DFT results

Within HISS, a regular Si atom (as a self-trapping site) near the interface of amorphous HfO2 on amorphous SiO2 (2.9 Å into the amorphous SiO2 from interface 1, at a site bonded to 4 O) (remark: one site in one model; one charge is only metastable; a nearby site is lower; not converged with the cell's size; the same calculation in HSE06 missed its lab check) is found to have a thermodynamic transition level ε(0/-2) relative to the valence band maximum of amorphous HfO₂ of 6.78 eV and a thermodynamic transition level ε(-1/-2) relative to the valence band maximum of amorphous HfO₂ of 6.53 eV.
O_i near the a-HfO₂/a-Al₂O₃ interface (4.4 Å into the amorphous HfO2 from interface 2, bonded to 1 Hf + 2 O at charge +2, bonded to 3 Hf at charge -2) was studied in TASK (remark: one site in one model; one charge is only metastable; the same calculation in HSE06 missed its lab check), where its thermodynamic transition level ε(+2/+1) relative to the valence band maximum of amorphous HfO₂ equals -1.02 eV.